K3H2Cl (P-3m1) by PBEsol+D3(BJ)-ATM → volume per atom 23.6 Å³/atom
Ba$_2$HfS$_4$ (I4/mmm, tetragonal), under biaxial strain of -2.25% in the (001) plane by DFT (r2SCAN) (remark: without LO-TO splitting) → highest Γ-point phonon frequency 408 1/cm
wolframite-type NiMoO$_4$ by PET-OMat-S (machine-learned potential) (remark: not the ground state) → volume per atom 10.9 Å³/atom
TaVMoIr (F$\bar{4}$3m, cubic) by SCAN → ΔH$_f$ -0.47 eV/atom